Crystal & Symmetry & Method & Remark & Enthalpy of mixing ΔH$_{mix}$ from the R$\bar{3}$m end members NaAcTe$_{2}$ and NaLaTe$_{2}$ [meV per atom] \\
\hline
Na$_{3}$LaAc$_{2}$Te$_{6}$ & C2/m, no. 12 & WC & doubtful: it includes the strain energy of another functional's geometry & 1.709 \\